| Formula | Symmetry | Case | Method | Result | measured |
|---|---|---|---|---|---|
| Sr3HfMn2O9 | P4mm | - | PET-OMat-S (machine-learned potential) | lowest optical phonon at the zone centre (negative if imaginary) -64.93 cm⁻¹ | - |
| 3R-molybdenum diselenide | - | biaxially strained by +2% in the (0001) plane | PBE+D3(BJ) | lowest optical phonon at the zone centre (negative if imaginary) 166.0 cm⁻¹; mean electronic relative permittivity 15.16; long-wavelength refractive index (mean over directions) 3.894 | unstrained MoSe2 (2H, P63/mmc): electronic permittivity = 17.1 (in the basal plane, infrared reflectivity), refractive index = 3.26 (at 400 nm, Kramers-Kronig reflectivity) |
| IrCoAl4 | P4/mmm | - | r²SCAN | lowest optical phonon at the zone centre (negative if imaginary) 129.8 cm⁻¹ | - |
| LiScBi2O7 | C2 | - | SevenNet-0 (machine-learned potential) | lowest optical phonon at the zone centre (negative if imaginary) 46.36 cm⁻¹ | - |
| rock-salt lead selenide | Fm-3m | under biaxial strain of +1.6% in the (001) plane, other dimensions fixed | GGA-PBE | lowest optical phonon at the zone centre (negative if imaginary) -30.12 cm⁻¹ | - |
| ordered CdS0.5Se0.5 | P3m1 | using the Hg2SSe cell parameters | LDA | lowest optical phonon at the zone centre (negative if imaginary) 38.63 cm⁻¹ | - |
| cubic SrNbO3 | - | - | vdW-DF-cx | lowest optical phonon at the zone centre (negative if imaginary) 106.2 cm⁻¹ | - |
| ordered Si0.5Ge0.5 | P3m1 | biaxially strained by +2% in the (10-10) plane | GGA-PBE | lowest optical phonon at the zone centre (negative if imaginary) 65.76 cm⁻¹ | - |
| InGa3P3Sb | Pmm2 | - | PET-OMat-S (machine-learned potential) | lowest optical phonon at the zone centre (negative if imaginary) 51.33 cm⁻¹ | - |
| KLiSnN2 | P-4m2 | - | PET-OMat-S (machine-learned potential) | lowest optical phonon at the zone centre (negative if imaginary) 87.06 cm⁻¹ | - |
| Ga3PSb2 | Imm2 | under biaxial strain of -3.6% in the (010) plane, other dimensions fixed | GGA-PBEsol | lowest optical phonon at the zone centre (negative if imaginary) 45.77 cm⁻¹ | - |
| CaSrNb2O6 | P4/mmm | - | MACE-MPA-0 (machine-learned potential) | lowest optical phonon at the zone centre (negative if imaginary) -157.7 cm⁻¹ | - |